PET-OMat-S (machine-learned potential) gives ordered In₀.₅Ga₀.₁₂₅Al₀.₃₇₅N [#8] a Hill shear modulus of 77.57 GPa, a modulus of elasticity (Hill average) of 197.5 GPa, a VRH Poisson's ratio of 0.273, a hardness (Vickers, empirical estimate) of 11.71 GPa, a longitudinal sound speed in the polycrystalline material of 6.651 km s⁻¹ and a S-wave velocity of the polycrystalline material of 3.717 km s⁻¹.
PBEsol gives NaAgH₂O₂ [#28] (+2.4% biaxial strain in the (010) plane) an electron band mass of 0.66 m_0.
rev-vdW-DF2 predicts that Ta₂WCN₂ [#38] has a cell volume per atom of 11.3 A^3/atom.
MACE-MPA-0 (machine-learned potential) gives NbPtAl₂ [#119] a ΔHf of -0.59 eV atom⁻¹.